| Formula | Space group | System | Theory | Remark | Result |
|---|---|---|---|---|---|
| Ge1 Si5 W3 | #42 | +3% biaxial strain in the (001) plane | PET-MAD-S 1.6 (machine-learned potential) | - | strain-induced change in total energy 30.67 meV per atom; mean biaxial stress (tension positive) 11.41 GPa |
| Li2HfMoO6 | R3 | -1% uniaxial strain along [0001] | DFT-PBEsol | - | strain-induced change in total energy 0.722 meV per atom; tension-positive uniaxial stress -1.967 GPa |
| Al1 In1 O3 | #155 | +0.8% biaxial strain in the (11-20) plane | DFT-PBEsol | - | strain-induced change in total energy 1.259 meV per atom; mean biaxial stress (tension positive) 2.570 GPa |
| Mg6 S7 Zn1 | #166 | -2.25% biaxial strain in the (0001) plane, other dimensions held | PET-OMat-S+D3(BJ) (machine-learned potential) | - | strain-induced change in total energy 11.38 meV per atom; mean biaxial stress (tension positive) -4.997 GPa |
| Zn2SSe | P-4m2 | +2% biaxial strain in the (001) plane | DFT-PBEsol | - | strain-induced change in total energy 4.302 meV per atom; mean biaxial stress (tension positive) 1.655 GPa |
| Hg1 Na2 O2 | #139 | +1.2% shear strain between [100] and [001] | PET-OMat-S (machine-learned potential) | - | strain-induced change in total energy 0.113 meV per atom; τ_shear 0.166 GPa |
| Fe1 Ga1 O3 | #155 | -1.2% biaxial strain in the (11-20) plane | CHGNet 0.3.0 (machine-learned potential) | not the ground state | strain-induced change in total energy 1.931 meV per atom; mean biaxial stress (tension positive) -2.490 GPa |
| SiGe | P3m1 | +1.5% shear strain between [1-100] and [0001] | Tersoff (force field) | - | strain-induced change in total energy 0.766 meV per atom; τ_shear 0.769 GPa |
| SiGe5N8 | Pm | -0.75% biaxial strain in the (001) plane | DFT-r2SCAN | - | strain-induced change in total energy 1.870 meV per atom; mean biaxial stress (tension positive) -3.026 GPa |
| Nb | #229 | +2% biaxial strain in the (001) plane, other dimensions held | SevenNet-l3i5 (machine-learned potential) | - | strain-induced change in total energy 16.51 meV per atom; mean biaxial stress (tension positive) 6.905 GPa |
| Pb6 Se1 Te5 | #12 | +1.2% biaxial strain in the (100) plane | GFN1-xTB (tight binding) | - | strain-induced change in total energy 1.968 meV per atom; mean biaxial stress (tension positive) 0.898 GPa |
| Ge1 Mg2 O6 Si1 | #9 | -2.4% biaxial strain in the (010) plane | DFT-PBEsol | - | strain-induced change in total energy 9.601 meV per atom; mean biaxial stress (tension positive) -5.924 GPa |
| HfZr3N4 | C2/m | +2.4% uniaxial strain along [100] | PET-OMat-S (machine-learned potential) | - | strain-induced change in total energy 6.309 meV per atom; tension-positive uniaxial stress 7.027 GPa |
| Fe3 Ge2 Mn3 | #187 | -1.5% uniaxial strain along [0001] | CHGNet 0.3.0 (machine-learned potential) | - | strain-induced change in total energy 0.751 meV per atom; tension-positive uniaxial stress -1.509 GPa |
| N2 Si1 Zn1 | #156 | +2% uniaxial strain along [0001], other dimensions held | DFT-PBEsol | - | strain-induced change in total energy 4.849 meV per atom; tension-positive uniaxial stress 7.487 GPa |
| Hf1 S2 Se2 Sn1 | - | atomically thin sheet, -2% uniaxial strain in its plane, at right angles to a shortest lattice vector | PET-OMAD-S (machine-learned potential) | - | strain-induced change in total energy 2.628 meV per atom; uniaxial stress (tension positive) -1.087 N/m |
| S1 Se1 Sn1 | #12 | +2% uniaxial strain along [010] | PBE+D3(BJ) | - | strain-induced change in total energy 2.739 meV per atom; tension-positive uniaxial stress 1.858 GPa |
| K3TeF | Pm-3m | -2.4% biaxial strain in the (001) plane | PBE+D3 | doubtful | strain-induced change in total energy 5.662 meV per atom; mean biaxial stress (tension positive) -1.391 GPa |
| Al2 C3 N3 Nb8 | #164 | +2.25% uniaxial strain along [0001], other dimensions held | MACE-MPA-0 (machine-learned potential) | - | strain-induced change in total energy 6.342 meV per atom; tension-positive uniaxial stress 6.794 GPa |
| Pt3Cd3Sn2 | Pm | -3% biaxial strain in the (001) plane, other dimensions held | DFT-PBEsol | doubtful | strain-induced change in total energy 33.91 meV per atom |
| Ga1 In3 O6 | #146 | -0.8% biaxial strain in the (10-10) plane | CHGNet 0.3.0 (machine-learned potential) | - | strain-induced change in total energy 0.856 meV per atom; mean biaxial stress (tension positive) -1.421 GPa |
| Au2 K1 Na1 O2 Rb4 | #123 | -3% biaxial strain in the (001) plane | PBEsol+D3 | - | strain-induced change in total energy 9.589 meV per atom; mean biaxial stress (tension positive) -1.941 GPa |
| Tl8C4Te2SeS | R3m | -1% biaxial strain in the (11-20) plane | DFT-HSE06 | doubtful: it includes the strain energy of another functional's geometry | strain-induced change in total energy -5.401 meV per atom |
| TiVO4 | I-4m2 | +3.6% biaxial strain in the (001) plane, other dimensions held | PET-OMat-S (machine-learned potential) | - | strain-induced change in total energy 35.75 meV per atom; mean biaxial stress (tension positive) 12.40 GPa |